| Compound | Symmetry | Method | Remark | Result |
|---|---|---|---|---|
| Li2CaPuCl8 | P-1 | r²SCAN+rVV10 shifted to the HSE06 gap | - | refractive index at 589 nm (at 43° from b) 1.74; refractive index at 589 nm (at 35° from c) 1.80; refractive index at 589 nm (at 38° from a) 1.84 |
| Ba<sub>2</sub>CePaS<sub>6</sub> | #14 | r²SCAN+rVV10 | - | magnetic moment 0.10 μB/atom |
| NbPdPtAl | P4mm | r2SCAN | - | reflectance (450 nm) 43 %; reflectance (550 nm) 49 %; reflectance (633 nm) 56 %; reflectance (650 nm) 57 % |
| Tl<sub>2</sub>ScPaTe<sub>4</sub> | #10 | r²SCAN+rVV10 | - | formation energy -0.90 eV/atom |
| YInS<sub>3</sub> | #11 | r²SCAN+rVV10 | - | bulk modulus 39 GPa |
| YbAuGaAl2 | I4mm | r2SCAN | - | interband ε2 (3 eV) 18; interband ε2 (5 eV) 6.1 |
| MgCu<sub>2</sub>Zn<sub>6</sub> | #71 | r2SCAN | - | resistivity times mean free path along worst axis 10.4 ×10⁻¹⁶ Ω m² |
| CrRh<sub>4</sub>Zn<sub>3</sub> | #123 | r2SCAN | - | electrons per atom (filled shells, Cr 3d) 4.8; band centre from the Fermi level (filled shells, Cr 3d) -2.10 eV; electrons per atom (filled shells, Rh 4d) 8.6; band centre from the Fermi level (filled shells, Rh 4d) -2.32 eV; electrons per atom (filled shells, Zn 3d) 10; band centre from the Fermi level (filled shells, Zn 3d) -6.83 eV |
| K<sub>3</sub>Sr<sub>2</sub>RuO<sub>6</sub> | #12 | r2SCAN | - | nearest neighbours (Ru–O) 2.01 Å; nearest neighbours (Sr–O) 2.49 Å; nearest neighbours (K–O) 2.63 Å |
| InGa<sub>4</sub>Al | #12 | r2SCAN | - | wavelength (dip in reflectance) 410 nm; reflectance (dip in reflectance) 74 % |
| V2Ru5GaB2 | P4/mbm | r2SCAN | - | mean Bader basin volume (V) 9.9 Å³; mean Bader basin volume (Ru) 15.4 Å³; mean Bader basin volume (Ga) 10.7 Å³; mean Bader basin volume (B) 6.8 Å³ |
| Sr<sub>2</sub>IrB<sub>10</sub> | #55 | r2SCAN | - | mean Bader basin volume (Sr) 15.9 Å³; mean Bader basin volume (Ir) 18.7 Å³; mean Bader basin volume (B) 9.2 Å³ |
| Ga<sub>4</sub>Al<sub>2</sub>Sn | #2 | r2SCAN | - | interband ε2 (0.5 eV) 207; interband ε2 (0.75 eV) 142; interband ε2 (1 eV) 106; interband ε2 (1.25 eV) 69; interband ε2 (1.5 eV) 49; interband ε2 (2 eV) 26 |
| ScMg<sub>2</sub>Co | #99 | r2SCAN | - | resistivity times mean free path along worst axis 22.1 ×10⁻¹⁶ Ω m²; spin polarisation of current 47 % |
| niobium zinc boride Nb4ZnB | No. 124 | r2SCAN | - | permittivity at 633 nm (ε1) 0.48; permittivity at 633 nm (ε2) 28 |
| Sr2Pd6AlP | R-3m | r2SCAN | metallic, and in good metals electrons carry most of the heat | bulk over shear modulus 3.84; longitudinal sound speed 4.22 km/s; transverse sound speed 1.86 km/s; mean sound speed 2.10 km/s; Debye temperature 229 K; minimum lattice thermal conductivity 0.59 W/(m K) |